First-principles data

With rev-vdW-DF2, we obtain for ZrSnPtSe₄S₂ (space group No. 8) a cell volume per atom of 23.4 A^3/atom.
Calculations on Sr₂Ag₂Ga (space group No. 15) with r2SCAN+rVV10 yield a cell volume per atom of 26.0 A^3/atom.
With MACE-MPA-0 (machine-learned potential), we obtain for Sr₂AgPdNi₇Au (space group No. 187) a cell volume per atom of 16.6 A^3/atom.
With PBEsol, we obtain for Ag₇Sn (space group No. 71) a cell volume per atom of 17.3 A^3/atom.